Calculated properties

Task: estimate the r²SCAN result for an In atom (with a share of the trapped electrons; neighbours O at 2.15, 2.21 and 2.26 Å; nearest metal Zn at 3.05 Å; 1.56 Å from the defect) at an O vacancy (charge 0; the missing O was bonded to 2 In and 1 Zn; nearest metals In at 1.6 Å, In at 1.9 Å, Zn at 3.4 Å, Zn at 3.4 Å and Zn at 3.5 Å) in InGaZnO<sub>4</sub> (amorphous, low density, 5.53 g/cm³) (remark: not checked against measurements; a learned potential made the glass; with the core hole its sign may differ).
Answer: In 1s XPS binding energy shift (initial-state approximation) referenced to the mean of all In sites in the defect-free film 0.48 eV and In 1s binding energy shift without final-state effects, relative to the same atom in the absence of the defect 0.62 eV